Simulation summary

[DFT (PBEsol)] LaAg4Ga2 (space group I4/mmm): E_form = -0.23 eV/atom
[DFT (PBEsol)] monoclinic Pt2K4Se3S (space group C2, #5): E_form = -0.91 eV/atom